DFT results

RaI₄ (P-1) by r²SCANh => calculated VBM–CBM gap 2.37 eV
SrB₂C₂, (100)-oriented slab, about 8 Å thick ({110} on the underlying tetragonal axes), with Al for the outermost B by GGA-PBEsol => work function Φ 4.15 eV
CdPb₃SeTe₃(010) slab (Cm), 6.6 Å film by HISS => ionization potential 5.20 eV
Cu₂SrO₃ (Cmmm), Rb replacing Sr, 1 in 6 by HSE => DOS near E_F (about ±0.4 eV) 0.206 states/eV per atom
Ga₄PdPt₃Y₂ (C222), Ge replacing Ga (site 2 of 3), 1 in 12 by LDA (remark: doubtful: it includes the strain energy of another functional's geometry) => substitutional energy 0.15 eV
Sr2MnZnO2S2 (Cm), Hg substituting for Zn, 1 in 4 by r²SCAN+rVV10 => net spin magnetisation per cell 0.000 μ_B, maximum local spin moment 3.894 μ_B
HfTiFeIr (F-43m), neutral Hf-on-Ir antisite, 32-atom cell, from the pure elements by optB88-vdW (remark: doubtful: it includes the strain energy of another functional's geometry) => defect formation enthalpy ΔH_f 3.35 eV
MoHfO₄ (I4₁/amd), neutral Mo antisite on the Hf site, 24-atom cell by r²SCAN+rVV10 => net spin magnetisation per cell 10 μ_B, maximum local spin moment 1.453 μ_B
ZnLa₂Ca (Immm) by N12 => average volume per atom 31.0 Å3/atom
SnPb₃O (Pm-3m) by LDA (remark: doubtful: it includes the strain energy of another functional's geometry) => heat of formation -0.37 eV/atom
NbMoPt14 (P4/mmm), neutral Pt vacancy (site 4 of 5), 32-atom cell by GGA-PBEsol => DOS near E_F (about ±0.4 eV) 0.887 states/eV per atom
PdBa₄P₂ (I-42d), Ir replacing Pd, 1 in 4 by DD-RSH-CAM => net spin magnetisation per cell 1 μ_B, maximum local spin moment 0.050 μ_B
ZnRuLaSrBa₂O₈ (Amm2) by r²SCAN => maximum local spin moment 1.998 μ_B
Ba2SrZn2Ga2 (R-3m), (11-20) surface, 6.7 Å film by r²SCAN => surface energy γ 0.63 J m⁻²
Ta2Pt9Al (P4/mmm), Ti substituting for Ta, 1 in 4 by AM05 => DOS near E_F (about ±0.4 eV) 0.601 states/eV per atom
ZnPd₉Nb₂ (P4/mmm) by BEEF-vdW (remark: doubtful: the average over energy may be far from the value at the Fermi level itself, and can even change the other way) => DOS near E_F (about ±0.4 eV) 0.647 states/eV per atom